First-principles data

formula, system, theory, remark, result
F_i in low-density a-InGaZnO₄ (ρ = 5.24 g/cm³), "at a site where it rests at charge -1 as a fluoride ion, with F bonded to Ga at 1.85 Å, Zn at 2.17 Å, Fermi level at the conduction band minimum, against ½F2", HSE06 (relaxed in HSE06), a learned potential made the glass; not checked against measurements; one site in one model, "defect formation energy, q = -1 -3.64 eV"
adsorbed cyclo-CCHCH(O)CHCH on the (101̄1) surface of ruthenium, -, r2SCAN+rVV10//rev-vdW-DF2, the same calculation in rev-vdW-DF2 missed its lab check, E_f [H₂O(g)/CH₄(g)/H₂(g) reference] 4.95 eV
an interstitial N2 molecule in amorphous In-Ga oxide (In:Ga = 3:1), "mean over sites beside voids, Fermi level at the conduction band minimum, against N2 gas", r²SCAN, a learned potential made the glass; not checked against measurements; without dispersion, "defect formation energy, q = 0 1.35 eV"
TaNCl2 adsorbed on N-terminated ε-TaN(10-11), -, rev-vdW-DF2, "this method missed its lab check; some starts fell apart, so it may be short-lived", "E_form using solid Ta and HCl, NH₃ and H₂ gases as references -5.42 eV"
nitrogen substituting for oxygen in amorphous indium gallium zinc oxide (In:Ga:Zn = 1:4:1), "at an O site originally bonded to Ga at 1.81 Å, Ga at 1.87 Å, Zn at 1.94 Å, Fermi level at the conduction band minimum, against ½N2 and ½O2", HISS, "a learned potential made the glass; not checked against measurements, and a related check on crystals missed; a single hole may be bound too weakly; one site in one model", "defect formation energy, q = 0 4.78 eV"
atomic O adsorbed on Rh(211), -, r2SCAN+rVV10//rev-vdW-DF2, the same calculation in rev-vdW-DF2 missed its lab check; the slab's lower magnetic state isn't used, formation energy with H₂O(g) and H₂(g) as reference states 0.11 eV
CH3NCH2O adsorbed on Cu(111), -, RPBE//rev-vdW-DF2, the same calculation in rev-vdW-DF2 missed its lab check, "formation energy referenced to gas-phase CH₄, NH₃, H₂O and H₂ 4.34 eV"
cyclo[CCHCHCHCHCH] adsorbed on Mo(321) precovered with 7.2 C per nm², 1.11 nm² cell, rev-vdW-DF2, "this method missed its lab check on clean surfaces; the surface itself rearranges; the layer rearranges into a higher form than its reference, and a lower one may exist", "formation energy with CH₄(g) and H₂(g) as reference states 4.93 eV; change in adsorbate binding energy from the clean surface (positive = weakened, negative = strengthened) 0.47 eV"